First-principles data

Within HSE06, substitutional Cr on the Al site (Cr_Al) in GaAlSb2 [P-4m2, #115] (atomically ordered alloy) is found to have a nearest-neighbour distance d_NN of Cr (neighbour: Sb), charge +1 of 2.67 angstrom, a Cr dopant offset from the lattice site at q = +1 of 0.09 angstrom, a nearest-neighbour distance d_NN of Cr (neighbour: Sb), charge 0 of 2.66 angstrom, a Cr dopant offset from the lattice site at q = 0 of 0.09 angstrom, a nearest-neighbour distance d_NN of Cr (neighbour: Sb), charge -1 of 2.67 angstrom and a Cr dopant offset from the lattice site at q = -1 of 0.03 angstrom.